Computed values

With PBEsol+D3(BJ)+U, we obtain for tetragonal ordered ZnSe$_{0.5}$S$_{0.25}$Te$_{0.25}$ (space group No. 121) a mean electron mass of 0.13 m_e. With GGA-PBEsol, we obtain for a Sn dopant on a Ga site (14-fold site) in tetragonal Ga$_2$CuRh$_4$Y (space group No. 123) (1 out of 8) a density of states within about 0.4 eV of the Fermi level of 0.465 states/eV per atom. Calculations on a Mg dopant on a Sc site in trigonal Ga$_2$Pt$_2$ScCa (space group No. 164) (1 out of 6) with r²SCAN yield a lattice constant a of 4.370 Å, a lattice constant c of 6.981 Å, a mean distance from the doped site to its 12 nearest neighbours of 2.889 Å and a change in volume per atom of -0.229 %. With HSE, we obtain for a neutral Ga antisite on the In site (site 1 of 2) in rhombohedral ordered In$_{0.5}$Ga$_{0.125}$Al$_{0.375}$Sb (space group No. 160) (32-atom cell, μ$_i$ = μ$_i$(pure element)) (remark: doubtful: it includes the strain energy of another functional's geometry) a defect formation energy of -0.04 eV. With r²SCAN+rVV10, we obtain for the monoclinic WNiO$_4$(010) surface (11.2 Å thin film) (remark: not the ground state) an electron affinity of 6.23 eV. With r²SCAN, we obtain for triclinic SnPd$_3$Ni$_3$Sr$_2$ (space group No. 1) a transverse speed of sound in a polycrystal of 1.902 km/s and an elastic Debye temperature of 240.9 K. Calculations on Ta substituting for Ti in karrooite (MgTi2O5) (space group Cmcm) (1 in 12) with optPBE-vdW (remark: doubtful: it includes the strain energy of another functional's geometry) yield a substitution energy of 1.01 eV. With r²SCAN+rVV10, we obtain for a neutral O-site vacancy (2-fold site) in tetragonal ordered Ba$_{0.5}$Ca$_{0.5}$TaO$_3$ (space group No. 123) (30-atom host supercell) a density of states within about 0.4 eV of the Fermi level of 0.230 states/eV per atom. Calculations on tetragonal Mo$_3$Ta$_2$ (space group No. 139) with GGA-PBEsol yield a density of states within about 0.4 eV of the Fermi level of 0.546 states/eV per atom. With HSE, we obtain for a neutral Tl interstitial in K2TlAsCl6 (space group R3) (30-atom cell) a net spin moment of the cell of 1 μB and a largest spin moment on one atom of 0.407 μB. Calculations on a Cu dopant on an Au site in orthorhombic AuBa (space group No. 62) (1 out of 16) with r²SCAN yield a density of states within about 0.4 eV of the Fermi level of 0.648 states/eV per atom. With rVV10, we obtain for a two-dimensional crystal of trigonal Al$_2$Ni$_2$Se$_5$ (space group No. 164) (number of layers: 2) (remark: not the ground state; doubtful) a work function of 4.06 eV. Calculations on a Bi dopant on a Ga site in cubic GaCoMn$_2$ (space group No. 216) (1 out of 8) with r²SCAN (remark: doubtful: the run may have ended in a false, metastable or unconverged electronic or spin state) yield a substitution energy of 1.89 eV. With AM05, we obtain for the orthorhombic NiScP(010) surface (space group No. 62) (3.7 Å thin film) a work function of 3.12 eV. Calculations on the monoclinic Ga$_2$InPSb$_2$(010) surface (space group No. 8) (8.5 Å thin film) with HSE yield an ionization energy of 5.09 eV. Calculations on a Fe dopant on a Si site in akimotoite (MgSiO$_3$) (space group No. 148) (1 out of 14) with HSE yield a calculated gap between filled and empty levels of 3.440 eV, a net spin moment of the cell of 2 μB and a largest spin moment on one atom of 2.057 μB.